Simulation summary

Q: What does r2SCAN+U shifted to the HSE06 gap give for YAcFe2O6 [Cm]?
A: The refractive index at 589 nm (along b) is 2.27, the refractive index at 589 nm (at 67° from c) is 2.28 and the refractive index at 589 nm (at 22° from a) is 2.30.

Q: What does r2SCAN give for Rh2AuAl8 [C2/m]?
A: The shear modulus is 59.8 GPa, the Young's modulus is 156 GPa, the Poisson ratio is 0.31, the density is 6.08 g/cm³, the hydrostatic bulk modulus is 133 GPa and the universal anisotropy index is 0.21.

Q: What does r2SCAN give for KScP2O7 [P21/c]?
A: The nearest neighbours (P–O) is 1.50 Å, the nearest neighbours (Sc–O) is 2.04 Å and the nearest neighbours (K–O) is 2.76 Å.

Q: What does r2SCAN+U give for Li2NiCoF6 [R3]?
A: The mean Bader charge (Li) is 0.92 e, the mean Bader charge (Ni) is 1.49 e, the mean Bader charge (Co) is 1.55 e and the mean Bader charge (F) is -0.81 e.